[r2SCAN+rVV10//rev-vdW-DF2] elementary step SiH2I2(ads) → SiHI2(ads) + H(ads) on CO-precovered (5.7 nm⁻²) δ-Ni2Si(100) with Ni termination, indexed in the b < a < c setting, A = 1.05 nm² (remark: the same calculation in rev-vdW-DF2 missed its lab check on clean surfaces' barriers; the layer rearranges into a higher form than its reference, and a lower one may exist; no saddle was found on the path): energy of the proposed path's top above the separately adsorbed products = 0.38 eV, energy of the proposed path's top relative to the gas-phase reactant = -1.92 eV, energy of the proposed path's top less that on the clean surface, both relative to the gas = 0.84 eV
[optB88-vdW//rev-vdW-DF2] H transfer to the surface (Si3H8* → SiH3SiH2SiH2* + H*) on the Si-terminated NbSi2(10-12) slab with a preadsorbed Cl layer of 9.1 atoms nm⁻², A = 1.53 nm² (remark: the same calculation in rev-vdW-DF2 missed its lab check on clean surfaces' barriers; the surface itself rearranges; the layer rearranges into a lower form than its reference; the layer rearranges into a higher form than its reference, and a lower one may exist; the layer has a lower arrangement that the search missed; the search may have missed a lower arrangement of the layer; may include a further rebuilding of the surface; the barrier may be far too high, as the top wasn't joined to the reactant; getting through the layer probably has a higher barrier; no saddle, as the path falls straight to the products; further bonds break past the saddle): energy of the proposed path's top above the separately adsorbed products = 1.64 eV